DFT results

Formula; Case; Method; Remark; Surface-normal component of the infrared intensity per cell [km/mol]
Si(110) covered with hydrogen except at the reacting site; band of the Si-Cl stretch of Cl bonded to Si (one mode per cell) at the reacting site after the step SiH2Cl2(g) → SiH2Cl* + Cl* (at two bonded surface atoms (bare Ge and bare Ge)), in-plane cell area of 1.3 nm²; r2SCAN+rVV10; "not checked against measurements; this method's intensities are noisy on Si and Ge, and weak ones by twofold or more; the product may have lower forms"; 27
a-SiO2 (4.1 OH/nm²); "band of the bend of OH bonded to Si (mixed with the Si-O stretch of OH bonded to Si; motion of the slab's own bonds; the higher in wavenumber of 2 such; one mode per cell) at the reacting site before the step O-H* + Si2Cl6 → O-Si(SiCl3)Cl2* + HCl (SiCl3 = trichlorosilyl), in-plane cell area of 1.5 nm²"; rev-vdW-DF2; "not checked against measurements; one small patch, and a learned potential made the glass; less sure, as it couples to atoms that were held"; 87
β-Si3N4(0001) with NH2 and NH coverages of 6.0 and 6.0 nm⁻²; band of the antisymmetric N-H stretch of weakly hydrogen-bonded NH2 bonded to Si (5 modes per cell) at the reacting site before the step N-H* + Hf(NEtMe)4 → N-Hf(NEtMe)3* + HNEtMe, in-plane cell area of 1.5 nm²; rev-vdW-DF2; not checked against measurements; 18